DFT results

Within PBEsol, NiAuSn8 in C222 (+3% biaxial strain in the (001) plane, other dimensions held) is found to have an average nearest-neighbor distance of 2.747 angstrom, a minimum distance from Au to its nearest neighbors of 2.897 angstrom and a longest Au–X distance (X = first-shell neighbor) of 2.936 angstrom. O1-nickel dioxide (biaxially strained by +1.5% in the (0001) plane, cell otherwise fixed) was studied in PBE+D3(BJ), where its average nearest-neighbor distance equals 1.893 angstrom, its minimum distance from O to its nearest neighbors equals 1.893 angstrom and its longest O–X distance (X = first-shell neighbor) equals 1.893 angstrom. Se3 Th1 Zn1 in Cmcm, no. 63 (at the lattice parameters of ThMnSe₃) was studied in PBEsol, where its average nearest-neighbor distance equals 2.678 angstrom and its mean distance d_avg of the 6 nearest atoms from the Zn site equals 2.643 angstrom. sodium fluoride in Fm-3m, no. 225 (at the lattice parameters of AgF) was studied in PBEsol, where its average nearest-neighbor distance equals 2.444 angstrom and its mean distance d_avg of the 6 nearest atoms from the Na site equals 2.444 angstrom. A sheet of In3Al2GaSe4Te2 (+3% uniaxial strain along a shortest lattice vector, other dimensions held) was studied in PBEsol, where its average nearest-neighbor distance equals 2.535 angstrom, its geometric thickness (center to center of the outermost atoms) equals 5.502 angstrom, its minimum distance from Ga to its nearest neighbors equals 2.439 angstrom and its longest Ga–X distance (X = first-shell neighbor) equals 2.609 angstrom. Co1 Ta1 Ti1 in P3m1, no. 156 (at the lattice parameters of TaCoMo) was studied in PBE, where its average nearest-neighbor distance equals 2.673 angstrom and its mean distance d_avg of the 8 nearest atoms from the Ti site equals 2.720 angstrom. Within PBE, N4 Nb1 Ti3 in I4/mmm, no. 139 (biaxially strained by +1% in the (110) plane, cell otherwise fixed) is found to have an average nearest-neighbor distance of 2.148 angstrom, a minimum distance from Ti to its nearest neighbors of 2.130 angstrom and a longest Ti–X distance (X = first-shell neighbor) of 2.169 angstrom. Within PBEsol, ZrPtGe2 in Pmn21 (+3.6% biaxial strain in the (010) plane, other dimensions held) is found to have an average nearest-neighbor distance of 2.637 angstrom and a minimum distance from Zr to its nearest neighbors of 2.815 angstrom.